| Compound | Case | Functional | Remark | Minimum Si–C bond length [Å] | Distance from Si to its farthest bonded C neighbor [Å] | min. Si-Ta bond length (to surface) [Å] | d_max(Si–Ta_surf) [Å] | Height above the topmost non-hydrogen atom of the adsorbate-free surface [Å] |
|---|---|---|---|---|---|---|---|---|
| clean (110) surface of tantalum | Si atom (in C3H9Si; bonded to 3 C, and to 3 Ta of the surface) of reacted SiHMe3 (split into C3H9Si (on Ta) and H (on Ta)), surface coverage 0.81 nm⁻² | r2SCAN+rVV10 | other products may be lower | 1.89 | 1.93 | 2.75 | 2.78 | 2.3 |